{"formula": "aminated monoclinic HfO2(001), with 3.8 bridging NH2 and 3.8 bridging OH per nm²", "case": "band of the rock of CH3 bonded to Si (the 3rd highest in wavenumber of 3 such; one mode per cell) at the reacting site after the step N-H* + SiMe3(NMe2) → N-SiMe3* + HNMe2, 1.1 nm² cell", "xc": "rev-vdW-DF2", "remark": "such values missed their lab check in r2SCAN+rVV10; the product may have lower forms", "harmonic vibrational wavenumber ν̃ [cm-1]": 655}
{"formula": "monoclinic zirconium(IV) oxide", "sg": "P2_1/c", "case": "Ca at the Zr position paired with N at the O position, charge +3, at a 3-fold site of O, C1 symmetry, local vibrational mode: the 2nd highest of 3, mainly a stretch of O-N", "xc": "RPBE at r2SCAN's lattice", "remark": "its lab check passed, but had no case like this; the structure may be metastable in r2SCAN", "ω_harm [cm-1]": 1136}